Computed values

## Co15AgSn4 in P4/mmm
DFT (LDA) results
calculated bandgap energy: 0.00 eV

## RbNaGeF6 in P312
DFT-r2SCAN results
calculated bandgap energy: 7.03 eV

## MgHgZn2Te4 in Aem2
r²SCAN-L results
calculated bandgap energy: 1.12 eV

## Cr2BiTe6 in P-31m, no spin
HLE17 results
calculated bandgap energy: 0.00 eV

## PrMo2Si2C in P4/mmm, ε_biax = -1.5% in the (001) plane
vdW-DF3-opt1 results
remark: 4f levels left out
calculated bandgap energy: 0.00 eV

## CsCoC4O4 in I-4
DD-PBE0 results
calculated bandgap energy: 6.60 eV

## ZrW2 in P63/mmc
DFT-HSE06 results
calculated bandgap energy: 0.00 eV
experiment: ZrW2 (Fd-3m): band gap = 0 eV (a metal, no gap)

## SbSe2 in Pa-3
HSE12 results
calculated bandgap energy: 0.00 eV

## NaTaF6 in Fm-3m, +1% biaxial strain in the (111) plane
DFT-HSE06 results
calculated bandgap energy: 8.59 eV

## Ag6Ge2O7 in P21, uniaxially strained by +2% along [001]
DFT-PBEsol results
calculated bandgap energy: 0.00 eV

## RhSn in Pm-3m
DFT-HSE06 results
calculated bandgap energy: 0.00 eV

## Tl4MnSnF12 in R-3m, under 6 GPa pressure
DFT-HSE06 results
calculated bandgap energy: 2.51 eV

## Ba2RuBiO6 in Fm-3m
HSE03 results
remark: not the ground state
calculated bandgap energy: 1.12 eV

## Mo2SnS3Se3 in P3m1
LAK results
calculated bandgap energy: 0.00 eV

## Nb2WMo in Fm-3m
HSEsol results
calculated bandgap energy: 0.00 eV

## PdWS2Se2 in C2/m
DFT-HSE06 results
calculated bandgap energy: 0.00 eV

## MgZrO3 in R-3c
DFT-PBEsol results
calculated bandgap energy: 4.01 eV

## C6H8N2O2 in P21/c, -1.2% biaxial strain in the (001) plane
r²SCAN+D4 results
calculated bandgap energy: 2.39 eV

## PbCd5Se4Te2 in P3m1
DFT (LDA) results
calculated bandgap energy: 0.25 eV

## Cd4MgHgSe4Te2 in Pmm2, under 3 GPa pressure
DFT-HSE06 results
calculated bandgap energy: 1.26 eV

## MnOs4Co2Pd in I4/mmm
HSEsol results
remark: doubtful: it relaxed to a cell whose proportions differ from the given one's by over 8%
calculated bandgap energy: 0.00 eV

## MnCo5Zn6 in Cmmm
DFT-PBEsol results
calculated bandgap energy: 0.00 eV

## BaIr in Cmcm
DFT-HSE06 results
calculated bandgap energy: 0.00 eV

## KCdCrBr6 in P312, ε_biax = +0.5% in the (0001) plane
DFT-HSE06 results
calculated bandgap energy: 3.19 eV